First-principles data

[PBEsol] rhombohedral Pb2Cd2SnSe5 in R-3m, rhombohedral: V/N = 25.5 Å^3/atom